Formula, Case, Method, Remark, Transition-state energy relative to the separately adsorbed reactants [eV]
surface reaction Ir(CH2CHCHCH2)(ads) + O(ads) → Ir(CH2CHCHCH)(ads) + OH(ads) on Ir(100), -, optB88-vdW//rev-vdW-DF2, the same calculation in rev-vdW-DF2 missed its lab check, 1.19
reaction Rh(MeCp)(chd)* + O* → Rh(MeCp)* + cyclo[CH(O)CH2CH2CHCHCH]* on Rh(111) precovered with 7.6 O per nm², "1.57 nm² cell, chd: 1,3-cyclohexadiene", RPBE//rev-vdW-DF2, "includes a transfer of charge that depends on the cell, and is probably overstated; the layer has a lower arrangement that the search missed; the layer rearranges into a higher form than its reference, and a lower one may exist; the search may have missed a lower arrangement of the layer; the path may rise further; only an estimate, as no saddle converged", 1.97